Ti2SnS3Se3 in P3m1 by rVV10 -> formation energy -0.94 eV per atom